Simulation summary

ordered Hf$_{0.5}$Zr$_{0.5}$WS$_4$ in #12; DFT-PBE; DOS within ~0.4 eV of E$_F$: 0.479 states/eV per atom
ZrTi3NbN5 in I4mm; DFT-PBE; mass per unit volume: 6.341 g cm⁻³; mean distance to the closest neighbouring atom: 2.118 Å; cell parameter a: 3.093 Å; lattice constant c: 21.78 Å; average nearest-neighbor distance at the 6-coordinate Nb site: 2.209 Å
ordered In$_{0.5}$Ga$_{0.5}$S, free-standing 2D crystal, +0.5% in-plane biaxial strain; optB86b-vdW (remark: doubtful); EA: 4.81 eV
beta-SbO2 in C2/c; DFT-PBEsol; distance from antimony to the closest atom in its first coordination shell: 1.987 Å; distance from antimony to the furthest atom in its first coordination sphere: 2.214 Å
Sb$_2$InP$_3$ in #187; DFT-PBEsol; DOS within ~0.2 eV of E$_F$: 0.372 states/eV per atom
lanthanum tantalate in #115, under an applied pressure of 4 GPa; DFT-PBEsol; cell parameter a: 3.583 Å; lattice constant c: 5.622 Å; mass per unit volume: 8.829 g cm⁻³; mean distance to the closest neighbouring atom: 2.154 Å; average nearest-neighbor distance at the 8-coordinate La site: 2.429 Å
Pb$_3$HfSn$_2$O$_9$ in #65; MACE-MPA-0 (machine-learned potential); volume per atom: 14.1 Å3/atom
Cd$_2$ZnSeTe$_2$ in #44, +1% (100) biaxial strain; DFT-PBE; volume per atom: 32.2 Å3/atom
ordered Cs$_{0.5}$Li$_{0.5}$TaO$_3$ in #38; WC (remark: doubtful: it includes the strain energy of another functional's geometry); formation energy per atom: -2.56 eV per atom
HfWO$_5$ in #31, under an applied pressure of 4 GPa; TPSS; volume per atom: 14.2 Å3/atom
TlCu$_2$TaS$_4$ in #40, -1.2% (001) biaxial strain; DFT-PBEsol; hole eff. mass (directional harmonic avg.): 1.010 mₑ; strain energy per atom: 1.155 meV per atom; mean in-plane stress σ$_∥$ (positive = tensile): -0.582 GPa
ordered In$_{0.5}$Ga$_{0.5}$Te in #160; SevenNet-l3i5+D3(BJ) (machine-learned potential); wavenumber of the lowest-lying optical phonon at the Brillouin zone centre (negative if imaginary): 26.80 cm⁻¹